Task: estimate the AM05 result for AlHf2NbO8 in I-4m2 (-2.4% biaxial strain in the (001) plane).
Answer: energy relative to the unstrained structure 17.30 meV per atom and average in-plane stress (σxx + σyy)/2 (tensile > 0) -9.382 GPa